Measurements on ClLi (Fm-3m) find a = 5.15 Å (rock salt). DFT-PBE predicts that rock-salt ClLi in Fm-3m has a lattice constant a of 5.150 Å.